C4H12Br6O4Ta2 [P-1], -1.5% biaxial strain in the (001) plane by r²SCAN+D3(BJ) → calculated E_gap 2.83 eV
BeS4Zn3 [P-43m] by PET-MAD-S 1.6 (machine-learned potential) → cell volume per atom 18.2 Å3/atom